Simulation summary

SrInAlO4 in Pnma was studied in r2SCAN, where its calculated smallest direct gap equals 3.25 eV. Within r2SCAN, Be2B6O11 in P-1 is found to have a modulus of rigidity of 170 GPa and an elastic modulus (E) of 419 GPa. Within r2SCAN, shandite Ni3Pb2S2 is found to have a calculated density of 8.73 g/cc, an energy relative to the most stable decomposition products of 4 meV/atom, a cohesive energy (E_coh) of 4.02 eV per atom and an electronic DOS g(E_F) of 0.46 per eV per atom. Measurements on it find a density of 8.828 g/cm³ (rhombohedral (shandite), calculated from X-ray cell). Within r2SCAN, KTa36W4Te10 in I4/m (no spin) is found to have an E_f of -0.2 eV per atom. MnGa2Al in C2/m (no spin) was studied in r2SCAN, where its calculated density equals 6.77 g/cc and its cohesive energy (E_coh) equals 3.09 eV per atom. The (001) surface of perovskite YGaO3 in Pnma was studied in r2SCAN, where its surface formation energy equals 1.5 J m-2. Mn2WGa in Fm-3m was studied in r2SCAN, where its modulus of rigidity equals 62 GPa and its elastic modulus (E) equals 163 GPa. Within r2SCAN+rVV10, the (02-21) surface of Rh2Te6O15 in R-3 is found to have a valence band maximum below the vacuum level of 5.1 eV.